According to r2SCAN ΔSCF, Be on B's site next to a vacancy of N in h-BN (P63/mmc) (at the measured lattice, charge -2, atom: Be with 2 N at 1.60 Å and 2 B at 2.10 Å, part of the defect) (remark: such values missed their lab check, which had only other elements) has a Be 1s core-level shift with respect to Be_B in the -1 charge state of 0.13 eV. According to HSE06 ΔSCF on r2SCAN geometries, the Ga_As–Be_Ga pair in zinc-blende gallium arsenide (No. 216) (charge -1, atom: Be with 3 As at 2.21 Å, part of the defect) (remark: such values missed their lab check, which had only other elements; one k-point can split like atoms by about 0.3 eV) has a Be 1s core-level shift with respect to Be_Ga in the -1 charge state of 0.57 eV. At the HSE06 ΔSCF on r2SCAN geometries level, the Be_i–Al_Ga pair in wurtzite gallium nitride (charge +2, atom: Be with 3 N at 1.67 to 1.68 Å, 1 Al at 2.24 Å and 5 Ga at 2.26 to 2.59 Å, part of the defect) (remark: such values missed their lab check, which had only other elements) shows a Be 1s core-level shift with respect to Be_Ga in the -1 charge state of 2.79 eV. According to PBEsol ΔSCF on r2SCAN geometries, the Sn_Ga–Be_Ga pair in β-gallium(III) oxide (charge 0, on the Ga site with 4 O at 1.84 to 1.87 Å and the Ga site with 6 O at 1.94 to 2.08 Å, atom: Be with 4 O at 1.62 to 1.91 Å, part of the defect) (remark: such values missed their lab check, which had only other elements) has a Be 1s core-level shift with respect to Be_Ga in the -1 charge state of 0.32 eV.